At the r²SCAN+rVV10 level, melt-quenched amorphous aluminum hafnium silicon zirconium oxynitride (Hf/(Al+Hf+Si+Zr) = 0.24, Si/(Al+Hf+Si+Zr) = 0.24, Zr/(Al+Hf+Si+Zr) = 0.17, N/(N+O) = 0.09) (remark: a learned potential made the glass) shows a mass per unit volume of 5.170 g cm⁻³, a Young's modulus of 122.495 GPa, an average cation coordination number of 5.079, a bond length (mean) of 1.937 Å and an energy of formation of -3.131 eV/atom.